C3HfTi5 [No. 157]; DFT-PBEsol (remark: without LO-TO splitting); highest phonon wavenumber at q = 0 (without LO–TO splitting): 672 cm^-1
Ca2MnO6Te [No. 225]; PET-OMat-S (machine-learned potential) (remark: not the ground state; without LO-TO splitting); highest phonon wavenumber at q = 0 (without LO–TO splitting): 680 cm^-1
InGa2Sn [P4/mmm]; DFT-PBEsol (remark: without LO-TO splitting); highest phonon wavenumber at q = 0 (without LO–TO splitting): 133 cm^-1
HgPb3S3Se [Pmmm]; PET-OMAD-S (machine-learned potential) (remark: without LO-TO splitting); highest phonon wavenumber at q = 0 (without LO–TO splitting): 193 cm^-1
AlBO4Zn [No. 82], biaxial ε_∥ = +1.6%, (001) plane; DFT-PBEsol (remark: without LO-TO splitting); highest phonon wavenumber at q = 0 (without LO–TO splitting): 931 cm^-1
MgCdPbZnSe4 [I-4], -1% uniaxial strain along [110]; DFT (r2SCAN) (remark: without LO-TO splitting); highest phonon wavenumber at q = 0 (without LO–TO splitting): 269 cm^-1
wurtzite AlP [P63mc], at 6 GPa; DFT-PBEsol (remark: without LO-TO splitting); highest phonon wavenumber at q = 0 (without LO–TO splitting): 467 cm^-1
ordered Ga0.5Al0.5P [No. 166], biaxial ε_∥ = +2%, (0001) plane; GFN1-xTB (tight binding) (remark: without LO-TO splitting); highest phonon wavenumber at q = 0 (without LO–TO splitting): 390 cm^-1
AgCaCdY [No. 216]; hybrid DFT (HSE06) (remark: without LO-TO splitting); highest phonon wavenumber at q = 0 (without LO–TO splitting): 184 cm^-1
AsGeNi6 [No. 123]; DFT-PBEsol (remark: without LO-TO splitting); highest phonon wavenumber at q = 0 (without LO–TO splitting): 291 cm^-1
S4Se2Sn2Zr [No. 8], biaxial ε_∥ = +1.5%, (010) plane; PET-OMat-S+D3(BJ) (machine-learned potential) (remark: without LO-TO splitting); highest phonon wavenumber at q = 0 (without LO–TO splitting): 317 cm^-1
Ag2CdZrS4 [I-42m], -1.5% biaxial strain in the (100) plane; DFT (r2SCAN) (remark: without LO-TO splitting); highest phonon wavenumber at q = 0 (without LO–TO splitting): 363 cm^-1